Formula  System  Functional  Remark  O 1s core-level binding energy shift relative to the O average in the defect-free film [eV]
InGaZnO₄ in a low-density amorphous state at 5.24 g/cm³  O atom (neighbours Zn at 1.92 Å (which has 3 O), Ga at 1.92 Å (4 O), Zn at 1.99 Å (4 O); 2.44 Å from the defect) at an O vacancy holding one H (charge +1; as H on metal; the missing O was bonded to 2 Ga and 1 Zn; nearest metals Ga at 1.8 Å, Ga at 2.1 Å, Zn at 2.7 Å, In at 3.6 Å and In at 3.9 Å)  r²SCAN ΔSCF  not checked against measurements; a learned potential made the glass; without the cell's charged background, about 0.2 eV higher per unit of positive charge  0.20